DFT results

* (110)-oriented Cs2HgF6 surface (Fm-3m), 12.8 Å thick film: r²SCAN+SOC (remark: doubtful: the cells may be in different spin or electronic states, so their differences needn't come from the stated change) near-Fermi-level density of states (DOS, window half-width ≈ 0.2 eV) 1.002 states/eV per atom
* (001)-oriented A15 iron surface, 9.4 Å thick film: PBEsol near-Fermi-level density of states (DOS, window half-width ≈ 0.2 eV) 1.134 states/eV per atom, electron spin polarization in an energy window around EF 13.42 %, maximum local spin moment 2.873 μ_B
* (110)-oriented V2RhPd2 surface (I4/mmm), 5.7 Å thick film: r²SCAN+SOC near-Fermi-level density of states (DOS, window half-width ≈ 0.2 eV) 1.124 states/eV per atom
* (11-20)-oriented Hf3NbAl2C2 surface (P3m1), 4.8 Å thick film: PBEsol near-Fermi-level density of states (DOS, window half-width ≈ 0.2 eV) 0.708 states/eV per atom
* (10-10)-oriented RhPdAs surface (P-62m), 11.1 Å thick film: HSE06 near-Fermi-level density of states (DOS, window half-width ≈ 0.2 eV) 0.255 states/eV per atom
* RuIr4 (I4/m): optB88-vdW near-Fermi-level density of states (DOS, window half-width ≈ 0.2 eV) 0.889 states/eV per atom
* (10-10)-oriented La3Pt2In3 surface (P-62m), 13.5 Å thick film: HSE06 near-Fermi-level density of states (DOS, window half-width ≈ 0.2 eV) 0.544 states/eV per atom
* (110)-oriented CoCuAl2 surface (Fm-3m), 10.2 Å thick film: LDA near-Fermi-level density of states (DOS, window half-width ≈ 0.2 eV) 0.608 states/eV per atom
* Y3AgZn2 (P4/mmm): r²SCAN+SOC near-Fermi-level density of states (DOS, window half-width ≈ 0.2 eV) 0.773 states/eV per atom
* (100)-oriented LaPdAuSn2 surface (P4/nmm), 9.2 Å thick film: r2SCAN near-Fermi-level density of states (DOS, window half-width ≈ 0.2 eV) 0.560 states/eV per atom
* V4ZnGeC2 (P-6m2): r2SCAN near-Fermi-level density of states (DOS, window half-width ≈ 0.2 eV) 0.570 states/eV per atom
* (010)-oriented TaRu6Ga5 surface (Cmmm), 6.4 Å thick film: r2SCAN near-Fermi-level density of states (DOS, window half-width ≈ 0.2 eV) 0.807 states/eV per atom
* (110)-oriented Ca4Mg surface (I4/m), 13.6 Å thick film: PBEsol near-Fermi-level density of states (DOS, window half-width ≈ 0.2 eV) 1.418 states/eV per atom
* (001)-oriented Bi5Se8 surface (F-43m), 6.0 Å thick film: PBEsol near-Fermi-level density of states (DOS, window half-width ≈ 0.2 eV) 0.420 states/eV per atom
* Ti2MoNi (P4/mmm), (110) surface, 6.6 Å film: HSE06 near-Fermi-level density of states (DOS, window half-width ≈ 0.2 eV) 0.700 states/eV per atom
* (001)-oriented Ti5TaRu6 surface (Immm), 13.0 Å thick film: HSE06 near-Fermi-level density of states (DOS, window half-width ≈ 0.2 eV) 0.420 states/eV per atom